Calculated properties

Sc-Zr-Pt-Pd compound ScZrPtPd, (110) slab, thickness of about 9 Å, with substitution of the outermost Pd by Ag / rVV10 / E<sub>vac</sub> − E<sub>F</sub>: 4.00 eV
Mg<sub>2</sub>Cd<sub>3</sub>Se<sub>2</sub>Te<sub>3</sub> (Cm, monoclinic), (010) surface, 6.7 Å thick / r2SCAN+SOC (remark: doubtful: it includes the strain energy of another functional's geometry) / specific surface energy: 0.38 J/m2